{"formula": "CoAlB2O6", "sg": "C2/c", "xc": "Boltzmann equation in r²SCAN+U", "off-diagonal share of the phonon thermal conductivity at 300 K in an r2SCAN+U BTE calculation [%]": 0.74, "ratio of maximum to minimum directional lattice thermal conductivity at 300 K from the Boltzmann transport equation with r2SCAN+U": 1.51, "lattice thermal conductivity along the least conductive direction at 300 K (BTE, r2SCAN+U) [W/(m K)]": 44.71, "mean relative phonon linewidth at 300 K (BTE, r2SCAN+U) [%]": 0.35, "κl,avg at T = 300 K from r²SCAN+U [W/(m K)]": 54.0}
{"formula": "rhombohedral CuGeO₃", "sg": "R-3", "xc": "Boltzmann equation in r²SCAN+U", "off-diagonal share of the phonon thermal conductivity at 300 K in an r2SCAN+U BTE calculation [%]": 13.49, "mean fractional phonon linewidth ⟨Γ/ω⟩ at T = 300 K from r²SCAN+U [%]": 1.7}
{"formula": "orthorhombic Y₂Cu₂O₅", "sg": "Pnma", "xc": "Boltzmann equation in r²SCAN+U", "off-diagonal share of the phonon thermal conductivity at 300 K in an r2SCAN+U BTE calculation [%]": 7.00, "mean relative phonon linewidth at 300 K (BTE, r2SCAN+U) [%]": 2.40}
{"formula": "monoclinic Ca₃Mo₂O₇", "sg": "Cc", "xc": "Boltzmann equation in r²SCAN+U", "off-diagonal share of the phonon thermal conductivity at 300 K in an r2SCAN+U BTE calculation [%]": 13.17, "mean fractional phonon linewidth ⟨Γ/ω⟩ at T = 300 K from r²SCAN+U [%]": 1.9}
{"formula": "monoclinic KFePtO₄", "sg": "P2₁/m", "xc": "Boltzmann equation in r²SCAN+U", "off-diagonal share of the phonon thermal conductivity at 300 K in an r2SCAN+U BTE calculation [%]": 3.04, "mean fractional phonon linewidth ⟨Γ/ω⟩ at T = 300 K from r²SCAN+U [%]": 1.5}
{"formula": "monoclinic Ni₂FeF₆", "sg": "P2₁/c", "xc": "Boltzmann equation in r²SCAN+U", "off-diagonal share of the phonon thermal conductivity at 300 K in an r2SCAN+U BTE calculation [%]": 6.00, "mean relative phonon linewidth at 300 K (BTE, r2SCAN+U) [%]": 1.70}
{"formula": "monoclinic SrW₂O₆", "sg": "C2/m", "xc": "Boltzmann equation in r²SCAN+U", "off-diagonal share of the phonon thermal conductivity at 300 K in an r2SCAN+U BTE calculation [%]": 4.64, "mean relative phonon linewidth at 300 K (BTE, r2SCAN+U) [%]": 2.10}
{"formula": "trilayer nickelate La₄Ni₃O₈", "xc": "Boltzmann equation in r²SCAN+U", "off-diagonal share of the phonon thermal conductivity at 300 K in an r2SCAN+U BTE calculation [%]": 9.07, "mean fractional phonon linewidth ⟨Γ/ω⟩ at T = 300 K from r²SCAN+U [%]": 2.9}
{"formula": "NiTa2O6", "sg": "P42/mnm", "xc": "Boltzmann equation in r²SCAN+U", "off-diagonal share of the phonon thermal conductivity at 300 K in an r2SCAN+U BTE calculation [%]": 8.29, "mean relative phonon linewidth at 300 K (BTE, r2SCAN+U) [%]": 3.07}
{"formula": "orthorhombic WMo₂O₆", "sg": "Pbcn", "xc": "Boltzmann equation in r²SCAN+U", "off-diagonal share of the phonon thermal conductivity at 300 K in an r2SCAN+U BTE calculation [%]": 2.56, "mean relative phonon linewidth at 300 K (BTE, r2SCAN+U) [%]": 0.89}
{"formula": "SrHfV2O8", "sg": "C2/c", "xc": "Boltzmann equation in r²SCAN+U", "off-diagonal share of the phonon thermal conductivity at 300 K in an r2SCAN+U BTE calculation [%]": 30.71, "ratio of maximum to minimum directional lattice thermal conductivity at 300 K from the Boltzmann transport equation with r2SCAN+U": 1.60, "lattice thermal conductivity along the least conductive direction at 300 K (BTE, r2SCAN+U) [W/(m K)]": 0.97, "mean fractional phonon linewidth ⟨Γ/ω⟩ at T = 300 K from r²SCAN+U [%]": 5.3, "κl,avg at T = 300 K from r²SCAN+U [W/(m K)]": 1.24}
{"formula": "SrVF5", "sg": "P21/c", "xc": "Boltzmann equation in r²SCAN+U", "off-diagonal share of the phonon thermal conductivity at 300 K in an r2SCAN+U BTE calculation [%]": 48.00, "mean fractional phonon linewidth ⟨Γ/ω⟩ at T = 300 K from r²SCAN+U [%]": 4.7}
{"formula": "monoclinic TbBiV₂W₂O₁₂", "sg": "P2₁", "xc": "Boltzmann equation in r²SCAN+U", "off-diagonal share of the phonon thermal conductivity at 300 K in an r2SCAN+U BTE calculation [%]": 20.14, "mean fractional phonon linewidth ⟨Γ/ω⟩ at T = 300 K from r²SCAN+U [%]": 2.3}
{"formula": "hexagonal MoBO₃", "sg": "P6₃22", "xc": "Boltzmann equation in r²SCAN+U", "off-diagonal share of the phonon thermal conductivity at 300 K in an r2SCAN+U BTE calculation [%]": 0.70, "mean relative phonon linewidth at 300 K (BTE, r2SCAN+U) [%]": 0.78}
{"formula": "orthorhombic SrCu₂O₃", "sg": "Cmmm", "xc": "Boltzmann equation in r²SCAN+U", "off-diagonal share of the phonon thermal conductivity at 300 K in an r2SCAN+U BTE calculation [%]": 4.00, "mean relative phonon linewidth at 300 K (BTE, r2SCAN+U) [%]": 2.30}
{"formula": "orthorhombic Ca₂Cu₃O₅", "sg": "Cmmm", "xc": "Boltzmann equation in r²SCAN+U", "off-diagonal share of the phonon thermal conductivity at 300 K in an r2SCAN+U BTE calculation [%]": 11.76, "mean relative phonon linewidth at 300 K (BTE, r2SCAN+U) [%]": 3.60}
{"formula": "triclinic V₂Te₂O₇F₂", "sg": "P-1", "xc": "Boltzmann equation in r²SCAN+U+rVV10", "off-diagonal share of the phonon thermal conductivity at 300 K in an r2SCAN+U BTE calculation [%]": 16.79, "average phonon linewidth-to-frequency ratio at 300 K from r2SCAN+U+vdW [%]": 4.3}
{"formula": "monoclinic Ba₃CdCo₂O₆", "sg": "C2", "xc": "Boltzmann equation in r²SCAN+U", "off-diagonal share of the phonon thermal conductivity at 300 K in an r2SCAN+U BTE calculation [%]": 28.00, "mean relative phonon linewidth at 300 K (BTE, r2SCAN+U) [%]": 4.50}
{"formula": "hexagonal Zn₂Mo₃O₈", "sg": "P6₃mc", "xc": "Boltzmann equation in r²SCAN+U", "off-diagonal share of the phonon thermal conductivity at 300 K in an r2SCAN+U BTE calculation [%]": 3.37, "ratio of maximum to minimum directional lattice thermal conductivity at 300 K from the Boltzmann transport equation with r2SCAN+U": 1.60, "lattice thermal conductivity along the least conductive direction at 300 K (BTE, r2SCAN+U) [W/(m K)]": 7.12, "mean fractional phonon linewidth ⟨Γ/ω⟩ at T = 300 K from r²SCAN+U [%]": 1.3, "κl,avg at T = 300 K from r²SCAN+U [W/(m K)]": 9.95}
{"formula": "monoclinic Mg₄VO₅", "sg": "C2/m", "xc": "Boltzmann equation in r²SCAN+U", "off-diagonal share of the phonon thermal conductivity at 300 K in an r2SCAN+U BTE calculation [%]": 1.82, "mean relative phonon linewidth at 300 K (BTE, r2SCAN+U) [%]": 0.68}
{"formula": "orthorhombic MnSnGeO₆", "sg": "Pna2₁", "xc": "Boltzmann equation in r²SCAN+U", "off-diagonal share of the phonon thermal conductivity at 300 K in an r2SCAN+U BTE calculation [%]": 2.73, "mean relative phonon linewidth at 300 K (BTE, r2SCAN+U) [%]": 0.81}
{"formula": "rhombohedral Ag₄Mn₃O₈", "sg": "R-3m", "xc": "Boltzmann equation in r²SCAN+U", "off-diagonal share of the phonon thermal conductivity at 300 K in an r2SCAN+U BTE calculation [%]": 2.82, "mean relative phonon linewidth at 300 K (BTE, r2SCAN+U) [%]": 0.88}
{"formula": "monoclinic HfVO₄", "sg": "C2/m", "xc": "Boltzmann equation in r²SCAN+U", "off-diagonal share of the phonon thermal conductivity at 300 K in an r2SCAN+U BTE calculation [%]": 4.35, "mean fractional phonon linewidth ⟨Γ/ω⟩ at T = 300 K from r²SCAN+U [%]": 2.3}
{"formula": "tetragonal La₂NiO₄", "sg": "P4₂/ncm", "xc": "Boltzmann equation in r²SCAN+U", "off-diagonal share of the phonon thermal conductivity at 300 K in an r2SCAN+U BTE calculation [%]": 25.00, "mean fractional phonon linewidth ⟨Γ/ω⟩ at T = 300 K from r²SCAN+U [%]": 5.0}
{"formula": "monoclinic Lu₇BiMo₄O₂₄", "sg": "C2", "xc": "Boltzmann equation in r²SCAN+U", "off-diagonal share of the phonon thermal conductivity at 300 K in an r2SCAN+U BTE calculation [%]": 29.80, "ratio of maximum to minimum directional lattice thermal conductivity at 300 K from the Boltzmann transport equation with r2SCAN+U": 1.38, "lattice thermal conductivity along the least conductive direction at 300 K (BTE, r2SCAN+U) [W/(m K)]": 1.87, "mean fractional phonon linewidth ⟨Γ/ω⟩ at T = 300 K from r²SCAN+U [%]": 3.1, "κl,avg at T = 300 K from r²SCAN+U [W/(m K)]": 2.10}
{"formula": "CrHfSbO6", "sg": "P21/c", "xc": "Boltzmann equation in r²SCAN+U", "off-diagonal share of the phonon thermal conductivity at 300 K in an r2SCAN+U BTE calculation [%]": 3.85, "mean relative phonon linewidth at 300 K (BTE, r2SCAN+U) [%]": 0.91}
{"formula": "cubic CaCu₃O₄", "sg": "Pm-3n", "xc": "Boltzmann equation in r²SCAN+U", "off-diagonal share of the phonon thermal conductivity at 300 K in an r2SCAN+U BTE calculation [%]": 4.00, "mean relative phonon linewidth at 300 K (BTE, r2SCAN+U) [%]": 1.10}
{"formula": "tetragonal Sr₇Mn₄O₁₅", "sg": "I4/mmm", "xc": "Boltzmann equation in r²SCAN+U", "off-diagonal share of the phonon thermal conductivity at 300 K in an r2SCAN+U BTE calculation [%]": 6.69, "mean fractional phonon linewidth ⟨Γ/ω⟩ at T = 300 K from r²SCAN+U [%]": 2.0}
{"formula": "Sr(VO)2(PO4)2", "sg": "Fdd2", "xc": "Boltzmann equation in r²SCAN+U", "off-diagonal share of the phonon thermal conductivity at 300 K in an r2SCAN+U BTE calculation [%]": 10.98, "mean relative phonon linewidth at 300 K (BTE, r2SCAN+U) [%]": 1.54}
{"formula": "tetragonal Ba₂MnO₄", "sg": "I4/mmm", "xc": "Boltzmann equation in r²SCAN+U", "off-diagonal share of the phonon thermal conductivity at 300 K in an r2SCAN+U BTE calculation [%]": 6.22, "mean fractional phonon linewidth ⟨Γ/ω⟩ at T = 300 K from r²SCAN+U [%]": 3.2}
{"formula": "NaFePtO4", "sg": "P21/c", "xc": "Boltzmann equation in r²SCAN+U", "off-diagonal share of the phonon thermal conductivity at 300 K in an r2SCAN+U BTE calculation [%]": 6.07, "mean fractional phonon linewidth ⟨Γ/ω⟩ at T = 300 K from r²SCAN+U [%]": 1.3}
{"formula": "perovskite CuSeO₃", "xc": "Boltzmann equation in r²SCAN+U", "off-diagonal share of the phonon thermal conductivity at 300 K in an r2SCAN+U BTE calculation [%]": 6.00, "mean relative phonon linewidth at 300 K (BTE, r2SCAN+U) [%]": 2.00}